Simulation summary

| Formula | Space group | System | Functional | Remark | Result |
|---|---|---|---|---|---|
| bulk GaAs (F-43m) in which 3.12% of the gallium sites are occupied by mercury (impurity density 6.9×10²⁰ cm⁻³) | - | periodic array of neutral dopants, at the undoped r2SCAN lattice, no spin-orbit coupling | TASK on r2SCAN geometries | not checked against measurements | energy of the conduction valley at L relative to the band edge (undoped host) 0.337 eV; change on doping in the energy of the conduction valley at L relative to the band edge 0.020 eV |
| a bilayer of HfSSe (S-Hf-Se from the bottom) in AbC AbC stacking | - | sites lettered from the bottom, anions in capitals | HSE06-D3(BJ) on r2SCAN+rVV10 geometries | not checked against measurements | electrostatic potential step (vacuum above minus below) -64.8 mV |
| an O vacancy with 2 La in place of 2 Hf beside it near the interface of amorphous HfO2 on amorphous SiO2 | - | 5.5 Å into the amorphous HfO2 from interface 1 | hybrid DFT (HSE06) | one site in one model; the glass itself may hold the carrier; includes a wider rearrangement of the stack; this method missed its lab check | transition level above valence band of amorphous HfO2 (0/-1) 4.58 eV; transition level above valence band of amorphous HfO2 (-1/-2) 4.75 eV |
| OH-terminated bixbyite Y2O3(111) with a bridging OH density of 3.1 nm⁻² | - | C atom (in C2H5Zn; bonded to 2 H, C and Zn) of the adsorbed product of the step O-H* + ZnEt2 → O-ZnEt* + C2H6, coverage 0.52 per nm² | r2SCAN+rVV10 | the product may have lower forms | shortest bond length C-H 1.09 Å; longest bond length C-H 1.10 Å; bond length C-C 1.53 Å; bond length C-Zn 1.95 Å; height above the adsorbate-free surface's top heavy atom 2.7 Å |
| Zn2SnO4 (P4122) with 12.5% of the Sn sites occupied by Sb (1.5×10²¹ cm⁻³) | - | periodic array of neutral dopants, at the undoped r2SCAN lattice | DFT (r2SCAN) | not checked against measurements | mean linear lattice strain if the cell were freed 0.228 %; lattice strain along c if the cell were freed 0.194 %; lattice strain perpendicular to c if the cell were freed 0.245 %; linear lattice strain per dopant density 1.48 Å³; calculated change in the band gap from the dopants' lattice strain alone -0.027 eV |
| an extra Ni atom in amorphous HfAl2O5 | - | charge 0, mean over cells' lowest sites | DD-PBE0 on r2SCAN geometries | not checked against measurements; a learned potential made the glass | solution energy (against a free Ni atom) -1.52 eV |
| O ingress at the Si-terminated (021) face of ZrSi2 | - | axes c < a < b, the most weakly bound atom of an adsorbed layer of 9.8 O atoms/nm² (6 per cell), with the others left on the surface, from its most stable site up to 2.58 Å deep to that 2.58 to 5.16 Å deep | RPBE + harmonic transition-state theory on rescaled rev-vdW-DF2 geometries and vibrations | not checked against measurements; metastable, as a structure with a displaced host atom lies lower | log10 of the rate constant in s⁻¹ (200 °C) -13.2; log10 of the rate constant in s⁻¹ (300 °C) -8.7; log10 of the rate constant in s⁻¹ (400 °C) -5.5 |
| zinc blende GaN co-doped with 8.33% Be and 8.33% Zr on the cation sites | - | stress-free, one quasi-random Ga40Be4Zr4N48 cell | r2SCAN+rVV10 | - | effective coordination number of Ga 4.0; mean bond length of Ga 1.947 Å; effective coordination number of Zr 4.0; mean bond length of Zr 2.052 Å; effective coordination number of Be 3.9; mean bond length of Be 1.821 Å |
| H_fcc/Ru(0001) at θ_H = 1 | - | Si atom (in a molecule with no bond to the surface; bonded to N and 3 C) of intact adsorbed trimethyl(pyrrolidino)silane, coverage 0.99 per nm² | r2SCAN ΔSCF on r2SCAN+rVV10 geometries | its lab check passed, but had no case like this; the hole is probably overscreened in this small cell | core-level Si 2p3/2 binding energy (from the Fermi level, calibrated to one measured line) 100.11 eV |
| reaction Mo(N(CH3)2)4(NH3)* → Mo(N(CH3)2)3(NH3)* + N(CH3)2* on Mo/N-terminated β-Mo2N(001) | - | - | r2SCAN+rVV10//rev-vdW-DF2 | the same calculation in rev-vdW-DF2 missed its lab check; may include the slab's own magnetism; only an estimate, as no saddle converged | activation barrier from the adsorbed reactant 0.45 eV |
| the reaction TaH(NH3)Cp2* → Ta(NH3)Cp2* + H* on N-terminated ε-TaN(10-11) | - | - | r2SCAN+rVV10//rev-vdW-DF2 | this method puts whole depositions too far uphill; an adsorbate's ring lies on the surface, and has nearly left its metal | reaction energy (each species adsorbed separately) -0.95 eV |
| adsorbate-free MgO(100) | - | etch step NF3(g) → F (on 1 Mg) + NF2 (on 3 Mg and 1 O), with the surface's O-Mg and Mg-O parted (NF3 breaking its N-F bond), 1.41 nm² cell | rev-vdW-DF2//r2SCAN+rVV10 | not checked against measurements | adsorption energy before reaction (negative if bound) -0.23 eV; reaction energy (from the separated reactants to the product) -0.73 eV |
| interstitial H in the HfO2/Si(001) interface region | - | 0.1 Å into the amorphous HfO2 from interface 2, the lower (001) face of Si against HfO2, bonded to 1 O at charge +1, bonded to 1 H at charge -1 | hybrid DFT (HSE06) | one site in one model; the defect moves or rebonds away from this site; its depth differs with its charge | net spin moment (charge state -1) 0.00 μB; length of the H atom's shortest bond, to H (charge state -1) 0.751 Å; intrinsic atomic orbital (IAO) charge of the H atom (charge state -1) 0.02 e |
| sinoite (Si2N2O) | - | N on the O site complexed with a B dopant on a Si site (NO–BSi), charge 0, spin 1, about C1 symmetry, nucleus: O with 2 Si at 1.62 to 1.63 Å, 4.86 Å from the atom with the most spin | hybrid DFT (HSE06) | - | principal ¹⁷O hyperfine value (smallest in size) -1.44 MHz; principal ¹⁷O hyperfine value (middle in size) -1.55 MHz; principal ¹⁷O hyperfine value (largest in size) -2.62 MHz; core-polarization part of the isotropic ¹⁷O hyperfine coupling 0.24 MHz |
| non-crystalline In–Ga–Zn oxide with [In]:[Ga]:[Zn] = 1:1:2 | - | Ga atom (bonded to 4 O and 1 H; to 4 O without the defect; 1.78 Å from the defect) at an O vacancy with one H 3.1 Å away (charge -1; as H on metal; the missing O was bonded to 2 Ga and 1 Zn; the metals nearest to the vacant site are In at 1.8 Å, Zn at 2.1 Å, Ga at 2.7 Å, In at 3.0 Å and Ga at 3.1 Å) | HSE06 on r2SCAN geometries | such values missed their lab check; a learned potential made the glass; it may ionize in a larger cell; metals trap two of the electrons, and in HSE06 such forms are almost never as stable as charge +1 | quadrupole coupling C_Q of ⁷¹Ga 23.1 MHz |
| H-covered GaN(000-1) | - | reaction AlCH3(g) → AlCH3* (adsorption of a growth species), H on three top atoms in four, 1.05 nm² cell | r2SCAN+rVV10 | not checked against measurements | adsorption energy (negative if bound) -1.79 eV |
| OsSi | Pm-3m | isolated [111] wire in vacuum, 0.94 nm in diameter,, 28 atoms per repeat, as Os14Si14 | RPBE on rescaled r2SCAN geometries | not checked against measurements | excess energy over the bulk crystal (0 K) 0.687 eV/atom; excess energy per nominal surface area (0 K) 2.00 J/m² |
| amorphous SrTiO3 network | - | reaction Ti-O + H2 → Ti-H + H-O of one molecule with one Ti-O bond, at one 1.84 Å bond picked for a low product, with the attacked Ti bonded to 5 O, and the leaving O to 1 Ti and 4 Sr at angles of 89°, 95°, 105° and 159° to the bond | r2SCAN+rVV10 | this method missed its lab check on reaction energies; a learned potential made the glass; other bonds change too; the search is unsure in glasses with a metal; reducing the cations instead may be far more favourable; the attacked bond doesn't fully break | reaction energy (from the free gas and the empty glass, negative if favourable) 0.09 eV |
| reaction MoO2(acac)2* → MoO2(acac)* + acac* on Mo(110) precovered with 4.6 O per nm² | - | 1.75 nm² cell, acac: acetylacetonate | harmonic transition-state theory on RPBE//rev-vdW-DF2 | DFT didn't follow the whole path; may be too fast, as any rise to the separated fragments isn't counted; further bonds break past the saddle | log10 of the forward rate constant in s⁻¹ (200 °C) 4.8; log10 of the forward rate constant in s⁻¹ (300 °C) 6.3; log10 of the forward rate constant in s⁻¹ (400 °C) 7.3; log10 of the reaction probability per collision from the gas (300 °C, if the layer doesn't block it) 0.0 |
| a-InZnO (In:Zn = 1:3) | - | Zn atom (bonded to 4 O; 2.59 Å from the defect) at interstitial H (charge -1; as H on metal; nearest metals Zn at 1.6 Å, Zn at 1.7 Å, Zn at 2.0 Å, Zn at 2.6 Å and Zn at 3.4 Å) | DFT (r2SCAN) | not checked against measurements; a learned potential made the glass; usually not the lowest form at this charge; without the cell's charged background, about 0.2 eV higher per unit of positive charge; with the core hole its sign may differ | initial-state Zn 1s binding-energy shift (relative to its element's mean in the defect-free film) 0.01 eV; initial-state Zn 1s binding-energy shift (relative to the same atom without the defect) 0.08 eV |
| hydroxylated α-Al2O3(0001), with 15.3 bridging OH per nm² | - | reaction O-H* + (O)2HfCl2* → (O)3HfCl* + HCl (later ligand exchange; following O-H* + HfCl4 → O-HfCl3* + HCl and then O-H* + O-HfCl3* → (O)2HfCl2* + HCl; the grafted Hf is bonded to two O and one OH of the surface), 1.37 nm² cell | transition-state theory on ωB97M-V//r2SCAN+rVV10 | r2SCAN+rVV10 missed its lab check on barriers; a lower path may exist; may be largely strain; the products lie above the transition state; the saddle may be that of another motion | log10 of the rate constant of crossing the barrier in s⁻¹ (100 °C) -12.4; log10 of the rate constant of crossing the barrier in s⁻¹ (200 °C) -6.7; log10 of the rate constant of crossing the barrier in s⁻¹ (300 °C) -3.0; log10 of the rate constant of crossing the barrier in s⁻¹ (400 °C) -0.4 |
| Aurivillius-phase SrBi2Ta2O9 | Cmc2_1 | interstitial Co (Co(i)), in the growth that favours it most, with chemical potentials relative to the elements of -0.24 eV for Co | r2SCAN with HSE06 band edges | a lower state may be missing; an unsure finite-size correction; not checked against measurements | formation energy with Fermi level at valence band top (charge +5) -7.49 eV |
| bare β-Ga2O3(010) | - | I atom (bonded to Ga of the surface) of reacted SiH2I2 (split into SiH2 (on O) and 2 × I (on Ga)), coverage 0.73 per nm² | PBEsol ΔSCF on r2SCAN+rVV10 geometries | not checked against measurements; the surface is metastable, as it has a lower form; other products may be lower | core-level I 3d5/2 binding-energy shift (relative to I bonded to Si in gaseous SiH2I2) -1.51 eV |
| clean GaAs(111)A-2×2 | - | reaction Zn(CH3)2(g) → ZnCH3* + CH3* (dissociative adsorption; ZnCH3 goes to the As atom and CH3 to the Ga atom) at two bonded surface atoms (bare Ga and bare As), 1.66 nm² cell | transition-state theory on ωB97M-V//r2SCAN+rVV10 | r2SCAN+rVV10 missed its lab check on barriers; a lower path may exist | log10 of the rate of crossing the barrier in s⁻¹ (from the gas at 1 Torr, per free site, 400 °C) 2.7; log10 of the rate of crossing the barrier in s⁻¹ (from the gas at 1 Torr, per free site, 550 °C) 2.5; log10 of the rate of crossing the barrier in s⁻¹ (from the gas at 1 Torr, per free site, 700 °C) 2.4; log10 of the rate constant of crossing the barrier in s⁻¹ (from the adsorbed state, 400 °C) 10.2; log10 of the rate constant of crossing the barrier in s⁻¹ (from the adsorbed state, 550 °C) 10.5; log10 of the rate constant of crossing the barrier in s⁻¹ (from the adsorbed state, 700 °C) 10.8 |
| wurtzite AlN | P63mc | Be on Al's site next to interstitial H, charge -1, spin 1/2, about Cs symmetry, nucleus: Al with 4 N at 1.87 to 1.91 Å, 3.86 Å from the atom with the most spin, mean of 2 alike | r2SCAN on HSE06 geometries | this charge is never the stable one | quadrupole coupling eQVzz/h of ²⁷Al -3.20 MHz; net spin on the atom (in its Voronoi cell) 0.018 electrons |
| Co(CO)4/Si-terminated CoSi2(111) with an Cl precoverage of 8.1 nm⁻² | - | 1.12 nm² cell | optB88-vdW//rev-vdW-DF2 | the same calculation in rev-vdW-DF2 missed its lab check on clean surfaces; the surface itself rearranges; it binds differently on the clean surface | change in adsorption energy from the clean surface (positive if weaker) 1.32 eV |
| hydroxylated m-ZrO2(001) with 7.5 bridging OH/nm² | - | band of the bend of OH bonded to two Zr (the highest in wavenumber of 3 such; 2 modes per cell) at the reacting site before the step O-H* + HfCl4 → O-HfCl3* + HCl, 1.1 nm² cell | r2SCAN+rVV10 | such values missed their lab check in r2SCAN+rVV10 | harmonic wavenumber (intensity-weighted mean) 1034 cm-1; harmonic wavenumber with D in place of H 750 cm-1 |
| Zn diffusion along the coincidence interface of Cu(111) with O-terminated α-quartz SiO2(0001) | - | matched at 4:1 surface cells, rotated by 0°, SiO2 strained by 2.8% and 2.8% | DFT (PBEsol) | the same calculation in r2SCAN missed its lab check; an idealized interface; may depend on the cell's width | migration barrier of the Zn interstitial or interstitialcy (along [-101]) 0.63 eV; migration barrier of the Zn interstitial or interstitialcy (along [1-21]) 0.63 eV |
| amorphous InGaZnO4 slab bearing 6.9 OH per square nanometer of surface | - | band of the antisymmetric deformation of CH3 bonded to C (mixed with the scissor of CH2 bonded to C and N; 4 modes per cell) at the reacting site before the step O-SiH2(NEt2)* + H2O → O-SiH2(OH)* + HNEt2 (earlier: SiH2(NEt2)2 binds at O-H and loses NEt2 as HNEt2), 1.2 nm² cell | r2SCAN+rVV10 | one small patch, and a learned potential made the glass | share of the named motion in the band 77 % |
| Si | - | interstitial C complexed with In at a substitutional site (C(i)–In(Si)), net spin 1 μB at charge 0 and 0 μB at charge -1 | DD-r2SCAN | such values missed their lab check | emission width at 0 K (electron capture at charge 0) 0.13 eV; emission width at 0 K (hole capture at charge -1) 0.13 eV |
| amorphous Si3N4 with 4.3 × 10¹⁴ F/cm² and 4.3 × 10¹⁴ NH/cm² | - | etch step (*N)3SiF + Cl(g) → (*N)2SiClF + *N• (Cl• breaking the Si-N back bond, from the Si side), at a site with one Si that starts bonded to F at 1.58, N at 1.73, N at 1.77 and N at 1.80 Å, whose 1.80 Å bond breaks, 1.16 nm² cell | r2SCAN+rVV10 | its edge-sharing tetrahedra may be unusually reactive; one patch of a glass that a learned potential made; one site of one small amorphous model; the surface is metastable, as it has a lower form | length of the new Si-Cl bond in the product 2.04 Å |
| a-InGaO (In:Ga = 1:1) | - | O atom (bonded to 1 In and 2 Ga at 1.85 to 2.15 Å), defect-free, quenched sample 6 | DFT (r2SCAN) | such values missed their lab check; a learned potential made the glass | quadrupole coupling C_Q of ¹⁷O 4.98 MHz; field-gradient asymmetry η 0.15 |